Simulation summary

Within PBEsol on r²SCAN+rVV10 geometries, perovskite SrTiO3 with 1 Ta for Ti and 1 N for O in 4 formula units (lowest arrangement found, stress-free, space group P4, pseudocubic axes a ≤ b ≤ c) (remark: not checked against measurements) is found to have an average Born effective charge of N along the a axis of -2.34 e, a mean N BEC along b of -2.34 e and an average Born effective charge of N along the c axis of -7.26 e.

Within PBEsol on r²SCAN+rVV10 geometries, perovskite SrTiO3 with 1 La for Sr and 1 N for O in 8 formula units (lowest arrangement found, stress-free, space group P1, pseudocubic axes a ≤ b ≤ c) (remark: not checked against measurements) is found to have an average Born effective charge of N along the a axis of -2.65 e, a mean N BEC along b of -2.64 e and an average Born effective charge of N along the c axis of -7.05 e.